DFT results

Cs2SnBr4I2 (I4/mmm), (101) surface, 12.8 Å film by DFT-LDA -> ionization potential (IP) 6.10 eV